DFT results

| Crystal | Symmetry | lab value | Method | Shear modulus [GPa] | Young's modulus [GPa] |
|---|---|---|---|---|---|
| Sm4Be2Al2O11 | No. 5 | - | DFT-r2SCAN | 105 | 264 |
| ZrNTe | No. 129 | - | DFT-r2SCAN | 16 | 42 |
| Zn3TeI4 | No. 119 | - | r²SCAN+rVV10 | 11 | 27 |
| V2CN | No. 194 | - | DFT-r2SCAN | 206 | 512 |
| CsCdScSe3 | Cmcm | - | DFT-r2SCAN | 17 | 43 |
| copper(II) chromate (CuCrO4) | No. 2 | - | r²SCAN+U+rVV10 | 36 | 90 |
| MoSn2 | No. 180 | - | DFT-r2SCAN | 76 | 190 |
| germanium dioxide (GeO2) | No. 10 | GeO2 (amorphous, vitreous): Young's modulus = 43.3 GPa (298 K); GeO2 (tetragonal, P42/mnm): shear modulus = 150 GPa | DFT-r2SCAN | 122 | 306 |
| In19As14Te7 | No. 157 | - | r²SCAN+rVV10 | 20 | 52 |
| TiTaMo | No. 156 | - | DFT-r2SCAN | 63 | 169 |
| NaHoP4O12 | No. 14 | - | DFT-r2SCAN | 38 | 94 |
| Hf2AlC MAX phase | No. 194 | - | DFT-r2SCAN | 114 | 272 |